Calculated properties

Within r2SCAN, tetragonal LaTeF (space group #129) is found to have a mean electron effective mass of 0.44 m_e.
Within PBEsol, FrRuF6 (space group R-3m) (remark: doubtful) is found to have a mean electron effective mass of 5.03 m_e.
Within HSE06, trigonal AgCaScF6 (space group #143) is found to have a mean electron effective mass of 0.70 m_e.
Within r2SCAN+rVV10, monoclinic SbSeS (space group #8) is found to have a mean electron effective mass of 0.27 m_e.